orthorhombic BaSiN$_{2}$ (Cmce), $\mathrm{O_{N}}$, site (0, 0.1, 0.42), multiplicity 8, Wyckoff letter f | r²SCAN with HSE06 band edges | zero phonon line (hole capture at charge -1) 2.79 eV | relaxation energy (hole capture at charge -1) 0.99 eV | mean phonon energy (hole capture at charge -1) 64 meV | lower bound on the Huang Rhys factor (hole capture at charge -1) 15.6 | classical barrier to nonradiative capture (hole capture at charge -1) 0.82 eV | emission peak if radiative (hole capture at charge -1) 1.80 eV
monoclinic Pu$_{3}$Si$_{2}$ (P2$_{1}$/c), (100) slab, top layer Si, then Pu | r²SCAN | outer atoms move out from slab middle (Si) -0.09 Å
monoclinic Ga$_{3}$ScN$_{4}$ (Cm), $\mathrm{Ho_{Sc}}$ | r²SCAN with HSE06 band edges | zero phonon line (electron capture at charge +1) 3.12 eV | relaxation energy (electron capture at charge +1) 0.50 eV | mean phonon energy (electron capture at charge +1) 54 meV | lower bound on the Huang Rhys factor (electron capture at charge +1) 9.3 | classical barrier to nonradiative capture (electron capture at charge +1) 3.42 eV | emission peak if radiative (electron capture at charge +1) 2.62 eV
orthorhombic Al$_{5}$As$_{3}$S$_{3}$ (Pmm2), $\mathrm{S_{Al}}$, Wyckoff site 1a, (x, y, z) = (0, 0, 0), atomic chemical potentials minimizing the defect formation energy | r²SCAN with HSE06 band edges | formation energy with Fermi level in mid gap 3.63 eV